Computed values

(-111)-oriented monoclinic HfO2 after surface hydroxylation (2.3 × 10¹⁴ terminal and 2.3 × 10¹⁴ bridging OH groups/cm²), C atom (in C2H6In; bonded to 3 H and In; one of 2 alike) of the adsorbed product of the step O-H* + InMe3 → O-InMe2* + CH4, areal coverage of 0.76 per square nanometer | PBEsol ΔSCF on r²SCAN+rVV10 geometries (remark: its lab check passed, but had no case like this; the product may have lower forms) | core-level C 1s binding energy (from the vacuum level of the adsorbate-free surface, calibrated to one measured line): 288.94 eV
bare AlN(10-10), C atom (in C6H16NSi; bonded to H, 2 C and N; one of 2 alike) of reacted SiH3(NiPr2) (split into C6H16NSi (on Al and N) and H (on Al)), coverage 1.08 per nm² | PBEsol ΔSCF on r²SCAN+rVV10 geometries (remark: its lab check passed, but had no case like this; other products may be lower) | core-level C 1s binding energy (from the vacuum level of the adsorbate-free surface, calibrated to one measured line): 291.65 eV
amorphous SiO2 with 2.1 OSiMe3 and 2.1 OH per nm², C atom (in C6H10; bonded to 2 H and 2 C; one of 2 alike) of reacted 3-hexyne (turned into C7H13 (with CH3 from the slab, on Si)), coverage 0.69 per nm² | r²SCAN ΔSCF on r²SCAN+rVV10 geometries (remark: its lab check passed, but had no case like this; one small patch, and a learned potential made the glass; the surface is metastable, as it has a lower form; other products may be lower) | core-level C 1s binding energy (from the vacuum level of the adsorbate-free surface, calibrated to one measured line): 289.56 eV
clean m-ZrO2(-111), C atom (bonded to 3 H and C; one of 3 alike) of intact adsorbed dicobalt hexacarbonyl tert-butylacetylene, areal coverage of 0.75 per square nanometer | PBEsol ΔSCF on r²SCAN+rVV10 geometries (remark: its lab check passed, but had no case like this; at best metastable, as a reacted form is lower) | core-level C 1s binding energy (from the vacuum level of the adsorbate-free surface, calibrated to one measured line): 289.34 eV